Simulation summary

We ran PBE0-D3(BJ)//ωB97X-D3(BJ) on gaseous GeMe(OMe)3 (name: trimethoxy(methyl)germane) (remark: not checked against measurements) and found that its vertical ionization energy is 9.52 eV and its adiabatic ionization energy is 9.05 eV.
We ran ωB97M-V//ωB97X-D3(BJ) on gaseous GeF(NH2)3 (name: triaminofluorogermane) (remark: not checked against measurements) and found that its vertical ionization energy is 10.33 eV and its adiabatic ionization energy is 9.19 eV.
When gaseous Mo(C6H6)(CO) (name: (benzene)(carbonyl)molybdenum) is calculated with PBE0-D3(BJ)//ωB97X-D3(BJ) (remark: not checked against measurements), the vertical ionization energy is 6.52 eV, the adiabatic ionization energy is 6.40 eV, the vertical electron affinity is 0.52 eV, the adiabatic electron affinity is 0.75 eV and the anion vertical detachment energy is 0.97 eV.
When gaseous CuCp (name: (cyclopentadienyl)copper) is calculated with B2GP-PLYP-D3(BJ)//ωB97X-D3(BJ) (remark: not checked against measurements), the vertical ionization energy is 7.71 eV, the adiabatic ionization energy is 7.60 eV and the vertical electron affinity is 0.66 eV.
We ran B2GP-PLYP-D3(BJ)//ωB97X-D3(BJ) on gaseous AsHBr2 (name: dibromoarsine) and found that its vertical ionization energy is 9.86 eV.
When gaseous SiFClI (name: chlorofluoroiodosilyl radical) is calculated with B2GP-PLYP-D3(BJ)//ωB97X-D3(BJ) (remark: not checked against measurements), the vertical ionization energy is 8.89 eV, the vertical electron affinity is 1.92 eV, the adiabatic electron affinity is 2.90 eV and the anion vertical detachment energy is 3.56 eV.
We ran ωB97M-V//ωB97X-D3(BJ) on gaseous GaCl2(OtBu) (name: (tert-butoxo)dichlorogallium) (remark: not checked against measurements) and found that its vertical ionization energy is 10.34 eV, its adiabatic ionization energy is 9.48 eV, its vertical electron affinity is 0.02 eV, its adiabatic electron affinity is 1.49 eV and its anion vertical detachment energy is 3.01 eV.
When gaseous ScHCl2 (name: dichlorohydridoscandium) is calculated with r2SCAN-D4//ωB97X-D3(BJ) (remark: not checked against measurements), the vertical ionization energy is 10.37 eV, the adiabatic ionization energy (the cation is rearranged) is 9.17 eV, the vertical electron affinity is 1.35 eV, the adiabatic electron affinity is 1.56 eV and the anion vertical detachment energy is 1.79 eV.